First-principles data

1. rock salt PbSe, substitutional Mn on the Pb site: r2SCAN+rVV10 Q_Bader(Mn), q = 0 1.18 e